At the r²SCAN level, ScHf4C3N2 (R-3m) shows a B0 of 244 GPa.
At the r²SCAN level, Ho3Ni2Sn3 intermetallic (Cmcm) shows a B0 of 93 GPa.
At the r²SCAN level, Hf3Ge (Pm-3m) shows a B0 of 122 GPa.
At the r²SCAN level, bismuth magnesium oxide (Bi4MgO9) (P2/c) shows a B0 of 91 GPa.
At the r²SCAN level, lanthanum gallium oxide (La4Ga2O) (I4/mmm) shows a B0 of 59 GPa.
According to r²SCAN, LaZnGa intermetallic (P63/mmc) has a B0 of 66 GPa.
According to r²SCAN, lithium rhodium silicide (LiRh2Si2) (P4/mbm) has a B0 of 180 GPa.
At the r2SCAN+U level, tin vanadium oxide (SnVO4) (P-1) shows a B0 of 212 GPa.
According to r²SCAN, tantalum aluminum antimonide (Ta6AlSb) (Pm-3) has a B0 of 193 GPa.
According to r²SCAN, CuIn3P2Te2 (Cmm2) has a B0 of 56 GPa.
At the r²SCAN level, SmMgPt (P-62m) shows a B0 of 87 GPa.
At the r²SCAN level, double perovskite Sr2CrMoO6 (Fm-3m) shows a B0 of 184 GPa.
According to r²SCAN, NbBO4 (I41/amd) has a B0 of 279 GPa.
At the r²SCAN level, Nd2PtGe3 (Pmm2) shows a B0 of 94 GPa.
At the r2SCAN+rVV10 level, BaO3 (Aea2) shows a B0 of 58 GPa.
According to r²SCAN, BaZnO2 (Cmcm) has a B0 of 101 GPa.
According to r²SCAN, Ti2ZnN (P63/mmc) has a B0 of 153 GPa.
At the r2SCAN+rVV10 level, rubidium copper sulfide (RbCu5S3) (Pmma) shows a B0 of 47 GPa.
According to r2SCAN+rVV10, Rb2Ca2Si3O9 (Pc) has a B0 of 63 GPa.
According to r2SCAN+rVV10, Cd2BeTe3 (Cmc21) has a B0 of 48 GPa.
According to r2SCAN+rVV10, In32P31N (P-43m) has a B0 of 72 GPa.
At the r2SCAN+rVV10 level, aluminium trichloride (AlCl3) (C2/m) shows a B0 of 24 GPa.
According to r²SCAN, In8Rh(PF6)7F6 (P1) has a B0 of 12 GPa.
At the r2SCAN+rVV10 level, V3SiC (Cmcm) shows a B0 of 234 GPa.